* loss of one H atom from adsorbed CH3CHC(O)CHC to the Ru(0001) surface, leaving CH3CC(O)CHC* and H*: RPBE//rev-vdW-DF2 transition-state energy relative to the adsorbed reactant 0.79 eV
* amorphous In-Ga-Zn oxide (In:Ga:Zn = 3:1:1), O atom (neighbours In at 2.10 Å (which has 6 O), In at 2.12 Å (5 O), In at 2.14 Å (6 O)), defect-free, quenched sample 3, 1 eV broadening, energy scale calibrated to ZnO's measured peak: LAK with a full core hole on r²SCAN geometries (remark: not checked against measurements; a learned potential made the glass) O K-edge XANES peak height (absolute cross section, peak 1 of 2) 1.13 Mb, oxygen K-edge photoabsorption cross section at peak 2 of 2 0.70 Mb
* a Ge dangling bond (backed by three Ge) near the interface of nitrided GeO2 on Ge(001), 0.9 Å into the Ge from interface 1: HISS (remark: one site in one model; one charge is only metastable; the same calculation in HSE06 failed its lab check on Si and SiC) Et − Ev (+1/0), Ge -0.35 eV
* reaction Ni(dmap)2(g) + 2 SiH3Cl(g) → NiSi(s) + 2 CH3N(CH3)CH2C(CH3)O(g) + SiCl2(g) + 4 H2(g), dmap: 1-dimethylamino-2-propoxide: ωB97M(2) with measured sublimation enthalpies and rev-vdW-DF2's formation energy of the solid (remark: the same calculation in ωB97M-V missed its lab check) ΔrH(298 K) 1.89 eV